Calculations on tetragonal Cu2ThTi2O7 (space group P4_22_12) with HSE yield a mean atomic volume of 12.5 A^3/atom.
With r²SCAN, we obtain for Mo3Co2Au3 (space group P2/m) a mean atomic volume of 15.2 A^3/atom.